1. PbSnTe<sub>2</sub> (R3m), Bi<sub>Pb</sub>: r²SCAN+rVV10 with HSE06 band edges (remark: further charges may be stable) (+/-) level relative to the valence band maximum 0.09 eV, (+/-) level's depth below the conduction band minimum 0.43 eV
2. In<sub>2</sub>MoO<sub>4</sub>(TeO<sub>3</sub>)<sub>2</sub> (P2<sub>1</sub>/c), Te<sub>Mo</sub>: DFT-HSE06 (4+/2+) level relative to the valence band maximum 1.18 eV, (4+/2+) level's depth below the conduction band minimum 2.73 eV, (2+/0) level relative to the valence band maximum 1.21 eV, (2+/0) level's depth below the conduction band minimum 2.71 eV, (0/2-) level relative to the valence band maximum 2.65 eV, (0/2-) level's depth below the conduction band minimum 1.27 eV
3. zirconium tetrafluoride (P2<sub>1</sub>/c), F<sub>i</sub>: DFT-HSE06 (+/0) level relative to the valence band maximum 1.39 eV, (+/0) level's depth below the conduction band minimum 6.45 eV, (0/-) level relative to the valence band maximum 2.39 eV, (0/-) level's depth below the conduction band minimum 5.45 eV
4. Mg4ZrN4 (P-1), Mg on Zr's site: r²SCAN with HSE06 band edges (-/2-) level relative to the valence band maximum 1.40 eV, (-/2-) level's depth below the conduction band minimum 1.01 eV
5. baddeleyite (zirconia), C<sub>O</sub>-Ge<sub>Zr</sub> pair: DFT-r2SCAN (remark: some electrons of C_O–Ge_Zr(-4) may be the host's own) (2-/4-) level relative to the valence band maximum 4.11 eV
6. cadmium germanium nitride (I-42d), Ge<sub>i</sub>: r²SCAN with HSE06 band edges (remark: further charges may be stable) (+/0) level relative to the valence band maximum 2.01 eV, (+/0) level's depth below the conduction band minimum 0.02 eV
7. RbCu2VS4 (Ama2), F on S's site, site 4b at 0.25 0.3 0.51: r²SCAN with HSE06 band edges (remark: further charges may be stable) (+/0) level relative to the valence band maximum 0.97 eV, (+/0) level's depth below the conduction band minimum 1.18 eV
8. Na<sub>2</sub>BeB<sub>2</sub>O<sub>5</sub> (C2/c), Ce<sub>Na</sub>: DFT-HSE06 (remark: further charges may be stable) (3+/2+) level relative to the valence band maximum 0.07 eV, (3+/2+) level's depth below the conduction band minimum 6.69 eV, (2+/+) level relative to the valence band maximum 4.74 eV, (2+/+) level's depth below the conduction band minimum 2.02 eV, (+/0) level relative to the valence band maximum 4.83 eV, (+/0) level's depth below the conduction band minimum 1.93 eV
9. γ-bismuth tungstate, Bi<sub>i</sub>: r²SCAN with HSE06 band edges (remark: further charges may be stable) (5+/3+) level relative to the valence band maximum 1.22 eV, (5+/3+) level's depth below the conduction band minimum 2.14 eV, (3+/+) level relative to the valence band maximum 2.62 eV, (3+/+) level's depth below the conduction band minimum 0.73 eV
10. Sr2CaBN3 (P4/mmm), N vacancy, site 1a at 0 0 0: DD-RSH-CAM (remark: further charges may be stable) (3+/2+) level relative to the valence band maximum 0.71 eV, (3+/2+) level's depth below the conduction band minimum 1.47 eV, (2+/+) level relative to the valence band maximum 1.54 eV, (2+/+) level's depth below the conduction band minimum 0.64 eV, (+/0) level relative to the valence band maximum 2.18 eV, (+/0) level's depth below the conduction band minimum 0.00 eV
11. CuP<sub>2</sub>Se (Pbca), Cl<sub>Se</sub>: DFT-HSE06 (0/-) level relative to the valence band maximum 0.55 eV, (0/-) level's depth below the conduction band minimum 0.91 eV
12. BaInGaF<sub>6</sub> (P3m1), V<sub>F</sub>, Wyckoff position 3d (0.51, 0.49, 0.9): DD-RSH-CAM (+/-) level relative to the valence band maximum 3.56 eV, (+/-) level's depth below the conduction band minimum 2.79 eV
13. Na<sub>3</sub>SbO<sub>3</sub> (I-43m), Te<sub>Sb</sub>: DD-RSH-CAM (+/0) level relative to the valence band maximum 3.96 eV, (+/0) level's depth below the conduction band minimum 1.51 eV, (0/-) level relative to the valence band maximum 4.83 eV, (0/-) level's depth below the conduction band minimum 0.65 eV, (-/2-) level relative to the valence band maximum 5.21 eV, (-/2-) level's depth below the conduction band minimum 0.27 eV
14. silver tetrachloroaurate (C2/c), H<sub>i</sub>: DD-RSH-CAM (+/0) level relative to the valence band maximum 1.65 eV, (+/0) level's depth below the conduction band minimum 1.24 eV, (0/-) level relative to the valence band maximum 2.66 eV, (0/-) level's depth below the conduction band minimum 0.23 eV
15. Pb<sub>2</sub>(BO<sub>3</sub>)Br (P321), Pm<sub>Pb</sub>: r²SCAN with HSE06 band edges (remark: 4f levels left out) (+/0) level relative to the valence band maximum 3.59 eV, (+/0) level's depth below the conduction band minimum 0.69 eV
16. C<sub>22</sub>H<sub>8</sub>F<sub>8</sub> (P-1), O<sub>F</sub>, on the 2i (0.24, 0.8, 0.23) site: DFT-HSE06 (0/-) level relative to the valence band maximum 1.71 eV, (0/-) level's depth below the conduction band minimum 1.72 eV